Calculated properties

| formula | space group | system | theory | remark | result |
|---|---|---|---|---|---|
| [CH3][N]1[SiH]2[N]([CH3])[C]12[CH3] adsorbed on Ni/Si-terminated NiSi(010) (axes b < a < c) | - | - | rev-vdW-DF2 | this method missed its lab check; a pose with a barely broken bond is lower; some starts fell apart, so it may be short-lived | E_ads (negative if bound) -3.26 eV; ΔE_form (ref. CH4(g), NH3(g), SiH4(g), H2(g)) 2.11 eV |
| reaction Rh(C2H4)2(acac)* → Rh(C2H4)(acac)* + C2H4* on Rh(211) precovered with 4.5 Si per nm² | - | 1.78 nm² cell, acac: acetylacetonate | harmonic transition-state theory on rev-vdW-DF2 | this method missed its lab check on clean surfaces' barriers; may be too fast, as any rise to the separated fragments isn't counted | base-10 logarithm of the forward reaction rate constant in s⁻¹ at 200 °C 5.4; base-10 logarithm of the forward reaction rate constant in s⁻¹ at 300 °C 6.8; base-10 logarithm of the forward reaction rate constant in s⁻¹ at 400 °C 7.7; log10 of the reactive uptake coefficient per gas-surface collision at T = 300 °C 0.0 |
| gaseous ZrCl4(OMe2) | - | name: tetrachloro(dimethyl ether)zirconium | G0W0@ωB97X-D3(BJ)//ωB97X-D3(BJ) | not checked against measurements | negative of the energy of occupied level 13 relative to vacuum, counted from the highest, degenerate levels grouped 15.4 eV; negative of the energy of occupied level 14 relative to vacuum, counted from the highest, degenerate levels grouped 17.6 eV; negative of the energy of occupied level 15 relative to vacuum, counted from the highest, degenerate levels grouped 17.8 eV; negative of the energy of occupied level 16 relative to vacuum, counted from the highest, degenerate levels grouped 22.7 eV; negative of the energy of occupied level 17 relative to vacuum, counted from the highest, degenerate levels grouped 24.1 eV; negative of the energy of occupied level 18 relative to vacuum, counted from the highest, degenerate levels grouped 24.5 eV |
| beta-gallium oxide | - | (C_O–Zn_Ga) defect complex, global-minimum configuration found for each charge state | HSE06 | the pair may not be bound; the supercell may bias an open shell's anisotropy; its two charges lie on unlike sites or axes; not checked against measurements | Fermi level above EV at which the stable charge state changes between 0 and -1, for a hydrostatic volume change of -1.5% 3.063 eV; Fermi level above EV at which the stable charge state changes between 0 and -1, for a hydrostatic volume change of +1.5% 3.026 eV; CTL (0/-1) referenced to the valence band edge, -2% in-plane biaxial strain on (001) 3.256 eV; CTL (0/-1) referenced to the valence band edge, +2% in-plane biaxial strain on (001) 2.788 eV; thermodynamic transition level ε(0/-1) relative to the valence band maximum, uniaxial stress along [100] giving -1% strain 3.042 eV; thermodynamic transition level ε(0/-1) relative to the valence band maximum, uniaxial stress along [100] giving +1% strain 3.044 eV |
| amorphous 1:3:2 indium-gallium-zinc oxide | - | O atom (of a hydroxyl; neighbours Ga at 1.88 Å (which has 5 O), In at 2.59 Å (6 O); H at 0.968 Å; 0.97 Å from the defect) at interstitial H (charge +1; as a hydroxyl; nearest metals Ga at 2.4 Å, Zn at 2.6 Å, In at 3.0 Å, Ga at 3.1 Å and Zn at 3.3 Å) | LAK ΔSCF on r2SCAN geometries | a learned potential made the glass; without the cell's charged background, about 0.2 eV higher per unit of positive charge | O 1s core-level binding energy shift relative to the O average in the defect-free film 1.25 eV |
| amorphous 3:2:1 indium-gallium-zinc oxide | - | mean spectrum of 8 random O atoms, defect-free, melt-quenched sample 2, broadened by 1 eV, energy scale aligned to the experimental peak of ZnO | LAK with a full core hole on r2SCAN geometries | not checked against measurements; a learned potential made the glass | oxygen K-edge photoabsorption cross section at peak 1 of 2 0.90 Mb; oxygen K-edge photoabsorption cross section at peak 2 of 2 0.74 Mb |
| cubic Y2O3 | Ia-3 | F on O's site next to Zr on Y's site, charge +1, spin 1/2, on the Y site with 6 O at a mean 2.28 Å, about C1 symmetry, nucleus: O with 1 Zr at 2.25 Å and 3 Y at 2.29 to 2.34 Å, 2.25 Å from the atom with the most spin | PBEsol on HSE06 geometries | - | isotropic hyperfine interaction with the oxygen-17 nucleus -10.2 MHz; anisotropic ¹⁷O hyperfine coupling constant b (A∥ = a + 2b) -1.84 MHz; ∫(ρ↑ − ρ↓) dV over the atom's Voronoi cell 0.018 electrons |
| gaseous Cu(OEt) | - | name: ethoxocopper | G0W0@ωB97X-D3(BJ)//ωB97X-D3(BJ) | not checked against measurements | negative of the energy of occupied level 1 relative to vacuum, counted from the highest, degenerate levels grouped 8.5 eV; negative of the energy of occupied level 2 relative to vacuum, counted from the highest, degenerate levels grouped 8.7 eV; negative of the energy of occupied level 3 relative to vacuum, counted from the highest, degenerate levels grouped 10.1 eV; negative of the energy of occupied level 4 relative to vacuum, counted from the highest, degenerate levels grouped 10.6 eV; negative of the energy of occupied level 5 relative to vacuum, counted from the highest, degenerate levels grouped 10.9 eV; negative of the energy of occupied level 6 relative to vacuum, counted from the highest, degenerate levels grouped 12.7 eV |
| O vacancy near the Si(001)/SiO2 boundary (model no. 3) | - | 5.7 Å into the amorphous SiO2 from interface 1, total charge 0, reaction: Si-Si + NH3 → Si-NH2 + H-Si | r2SCAN+rVV10 | one path at one site in one model; an end point may not be fully relaxed; may include a change elsewhere in the stack; not checked against measurements | energy of the reaction-path end point relative to the neutral site and NH3 at infinite separation -1.69 eV |
| reaction H2* → 2 H* on Al/Cu-terminated θ-CuAl2(101) | - | - | RPBE//rev-vdW-DF2 | not checked against measurements | ΔE_rxn (species adsorbed separately) -0.34 eV |
| ditantalum nitride | P-31m, trigonal | La solute, chemical potentials bounded by the elemental phases or spontaneous vacancy formation, competing compounds not considered | r²SCAN | this method missed its lab check | equilibrium Ea for Ta-vacancy-assisted diffusion from the ground-state site, Ta-rich 5.87 eV; equilibrium activation energy for diffusion by the Ta vacancy mechanism, relative to its most stable site (N-rich limit) 4.32 eV |
| hydrogen interstitial defect in a-In-Mg-O, In/Mg = 5/1 | - | simulation cell of 145 atoms, sample ID 4 | HSE06 + transition-state theory with r2SCAN prefactors | a learned potential made the glass; the activation energy is too high, to judge by measurements on In-Ga-Zn oxides | Arrhenius activation energy of the defect diffusivity (q = +1, 100–400 °C) 0.92 eV; Arrhenius pre-exponential of the diffusivity as log10(D0 in cm²/s), q = +1, T = 100–400 °C -1.6 |
| amorphous 4:1:1 indium-gallium-zinc oxide | - | O atom (bonded to 2 In and 1 Ga; 2.61 Å from the defect) at an O vacancy holding two H (charge 0; as two H on metals; the missing O was bonded to 4 In; nearest metals In at 2.1 Å, In at 2.2 Å, In at 2.3 Å, In at 2.4 Å and Ga at 3.2 Å) | r²SCAN | not checked against measurements; a learned potential made the glass; with the core hole its sign may differ | initial-state O 1s core-level binding energy shift relative to the O average in the defect-free film 0.28 eV; initial-state O 1s core-level binding energy shift relative to the same atom in the defect-free structure -0.07 eV |
| IrSi | Pnma | Cr on Si's site | PBEsol on r2SCAN geometries | not checked against measurements | defect formation energy of dissolved Cr, chemical potentials fixed by bulk Cr and bulk Si 2.81 eV |
| aluminum nitride | - | Se_N center, charge 0, spin 1/2, about Cs symmetry, nucleus: Al with 4 N at 1.90 to 1.92 Å and 1 Al at 2.64 Å, 2.64 Å from the atom with the most spin, mean of 2 alike | DD-PBE0 on HSE06 geometries | the isotropic part lacks core polarization | isotropic component of the aluminum-27 hyperfine interaction 11.0 MHz; axial part b of the aluminum-27 hyperfine interaction (A∥ = A_iso + 2b) 9.17 MHz |
| In_Ta substitutional defect in amorphous Ta75Si25 | - | averaged over the different sites | PBEsol on r2SCAN geometries | not checked against measurements; a learned potential made the glass | substitution energy relative to bulk In and bulk Ta 1.23 eV |
| initially bare Si-Co-Si-trilayer-terminated CoSi2(111) after adsorption of 8.2 S per nm² | - | 1.10 nm² supercell | r2SCAN+rVV10 | a rebuilt layer, which a real surface needn't reach | Bader charge state (average net charge) of newly added S attached to 2 Si -1.29 e; ⟨d(S–Si)⟩ for added S bonded to 2 Si 2.163 angstrom |
| gaseous Pt(CO)3(CNMe) | - | name: tricarbonyl(methyl isocyanide)platinum | B2GP-PLYP-D3(BJ)//ωB97X-D3(BJ) | not checked against measurements | vertical ionisation energy (VIE) 8.48 eV; IP_ad 7.54 eV; electron affinity (adiabatic, anion in loosely held pieces) 0.78 eV; vertical photodetachment energy of the anion (loosely associated fragments) 1.79 eV |
| disilicon dinitride oxide | Cmc21, orthorhombic | (P_Si–P_Si) defect complex, global-minimum configuration found for each charge state | r²SCAN | not checked against measurements | lowest eigenvalue of the elastic dipole tensor in charge state -2, with the Fermi level at the VBM (positive for lattice expansion) 5.9 eV; intermediate principal value of the elastic dipole tensor (positive = expansive) for charge state -2, Fermi level at the VBM 12.3 eV; maximum eigenvalue of the elastic dipole tensor Pij for q = -2 and EF = E_VBM (positive = expansive) 14.1 eV |
| silicon | - | (Sb_Si–F_i) defect complex, net spin moment: 0 μB for charge +2, 1 μB for charge +1 | HISS | one charge is never the lowest (negative U); the pair isn't bound at some charges | ΔQ (+2/+1) 1.89 amu^½ Å; largest atomic displacement between the +2 and +1 charge states 0.26 angstrom |
| a-SiO2 with F at an areal density of 4.1 × 10¹⁴ cm⁻² | - | etch step (*O)SiF3 + CHF3(g) → *OCHF2 + SiF4(g) (CHF3 breaking the last Si-O back bond; once the site has reacted with 2 HF), Si center with bond distances of 1.56, 1.57 and 1.57 Å to F and 1.60 Å to O before reaction, 1.60 Å bond cleaved, 1.45 nm² simulation cell | transition-state theory on HSE06-D3(BJ)//r2SCAN+rVV10 with a ωB97M-V cluster correction | r2SCAN+rVV10 missed its lab check on barriers; a lower path may exist; one patch of a glass that a learned potential made; one site of one small amorphous model; the surface is metastable, as it has a lower form | log₁₀ of the barrier-crossing rate (s⁻¹ per free site) from the gas phase at 25 °C and 1 Torr -49.4; log₁₀ of the barrier-crossing rate (s⁻¹ per free site) from the gas phase at 250 °C and 1 Torr -27.8; log₁₀ of the barrier-crossing rate (s⁻¹ per free site) from the gas phase at 600 °C and 1 Torr -16.1; log base 10 of the per-second reaction rate constant of the adsorbed species at 25 °C -42.6; log base 10 of the per-second reaction rate constant of the adsorbed species at 250 °C -19.6; log base 10 of the per-second reaction rate constant of the adsorbed species at 600 °C -7.3 |
| gaseous Os(OH)4 | - | name: tetrahydroxoosmium | binary-encounter-Bethe (BEB) theory on G0W0 levels//ωB97X-D3(BJ) | not checked against measurements; a ground state's spin is unsure | electron collisional ionisation rate coefficient in a Maxwellian plasma with kT_e = 2 eV 3.4e-16 m³/s; electron collisional ionisation rate coefficient in a Maxwellian plasma with kT_e = 3 eV 2.7e-15 m³/s; electron collisional ionisation rate coefficient in a Maxwellian plasma with kT_e = 5 eV 1.8e-14 m³/s; electron collisional ionisation rate coefficient in a Maxwellian plasma with kT_e = 10 eV 9.2e-14 m³/s |
| GaAlAs2 (P-4m2) at a substitutional Zn doping level of 1.4×10²¹/cm³ (12.5% of Ga positions) | - | ordered alloy, periodically repeated neutral dopants, lattice constants fixed at the undoped r2SCAN values, no SOC | LAK on r2SCAN geometries | not checked against measurements | doping-induced valence band edge shift (aligned at the host cores) 0.148 eV; fraction of spectral weight preserved at the valence band edge 96 %; Zn character of the VBM 4.1 %; ΔE_CBM (doped minus undoped, host cores aligned) 0.172 eV; unfolded spectral weight of the conduction band minimum 95 %; Zn-projected weight of the conduction-band edge 2.8 % |
| monoclinic hafnium oxide | P21/c, monoclinic | (S_O–Sn_Hf) defect complex, global-minimum configuration found for each charge state | r²SCAN | not checked against measurements | lowest eigenvalue of the elastic dipole tensor in charge state -2, with the Fermi level at the VBM (positive for lattice expansion) 13.1 eV; intermediate principal value of the elastic dipole tensor (positive = expansive) for charge state -2, Fermi level at the VBM 27.4 eV; maximum eigenvalue of the elastic dipole tensor Pij for q = -2 and EF = E_VBM (positive = expansive) 40.3 eV |